[DFT (PBEsol)] Ta2NbSi6 [No. 21] (remark: doubtful: it includes the strain energy of another functional's geometry): ΔH_mix relative to TaSi2 (P6222) and NbSi2 (P6222) = -1.216 meV atom⁻¹